r2SCAN run on Ag2NiSn (F-43m) finished: volume = 16.5 Å³/atom
r2SCAN run on HfO7Sr3Ti (I4mm), +2% biaxial strain in the (110) plane, other dimensions held finished: electron effective mass = 0.74 m_e